Calculated properties

SevenNet-l3i5+D3(BJ) (machine-learned potential) predicts that Li10CuAgO8 (space group C2/m, monoclinic) has a transverse speed of sound in a polycrystal of 3.503 km/s and an elastic Debye temperature of 544.7 K.
PBEsol predicts that Ga5N2PAs2 (space group R3m) has a volume of 17.4 Å³ per atom.
r²SCAN predicts that CoPTe (space group Pmn21) has a lattice constant a of 3.649 Å, a lattice constant b of 4.801 Å, a lattice constant c of 5.838 Å, a density of 7.062 g/cm³, a mean distance to the nearest neighbour of 2.354 Å and a shortest distance between two atoms of 2.282 Å.
PBEsol+U gives Cd9Al2Zn13O24 (space group P3, trigonal) (far pair) (remark: doubtful) a net spin moment of the cell of 0.004 μB.
HSE06 predicts that the (11-20) surface of CaGeSeO6 (space group P312) (9.8 Å film) has a computed band gap of 4.17 eV.
PBEsol predicts that Y3Sc2AlIn2N8 (space group P2/m, monoclinic) has a shear modulus (Hill average) of 104.3 GPa, a Young's modulus (Hill average) of 261.4 GPa, a Poisson's ratio (Hill average) of 0.253, a longitudinal speed of sound in a polycrystal of 7.217 km/s, a transverse speed of sound in a polycrystal of 4.148 km/s and an elastic Debye temperature of 592.2 K.
PBEsol predicts that a (100) thin film of Ca2Pd2Cu (about 7 Å thick (on the ordered crystal's own axes), with Mg for the outermost Ca) has a work function of 4.13 eV.
HSE06 predicts that the (11-20) face of SrPtAl2 (space group R-3m, rhombohedral) (10.8 Å film) has a work function of 3.70 eV.
HISS gives BeZn8Te9 (space group Cm, monoclinic) (middle pair) a computed widest gap near the Fermi level of 2.779 eV and a computed gap between filled and empty levels of 2.779 eV.
LDA gives the (001) face of MnNi2 (space group I4_1/amd, tetragonal) (5.4 Å film) a density of states within about 0.2 eV of the Fermi level of 1.336 states/eV per atom and a largest spin moment on one atom of 3.426 μB.
r²SCAN predicts that the (010) face of Fr2N2Br (space group C2/m, monoclinic) (7.4 Å film) has a surface energy of 0.16 J/m².
r²SCAN gives Mg4Sc5Ni (space group P4/mmm, tetragonal) a density of states within about 0.4 eV of the Fermi level of 0.886 states/eV per atom.